Simulation summary

| Formula | Symmetry | Case | Functional | Remark | Result |
|---|---|---|---|---|---|
| intermetallic Ti₂In | Cmcm | (010)-oriented surface, 14.4 Å thin film | HSEsol | - | density of states within about 0.2 eV of the Fermi energy 0.771 states/eV per atom |
| intermetallic Mg₄AgGa₅ | P4/mmm | - | BEEF-vdW | doubtful | density of states within about 0.2 eV of the Fermi energy 0.316 states/eV per atom |
| FrPbCO₃F | P-6m2 | (11-20)-oriented surface, 10.8 Å thin film | r2SCAN+rVV10 | - | E_vac − E_VBM 5.59 eV |
| Ca₂YAu₂AgIn₃ | Cm | - | r2SCAN+SOC | - | density of states within about 0.4 eV of the Fermi energy 0.457 states/eV per atom |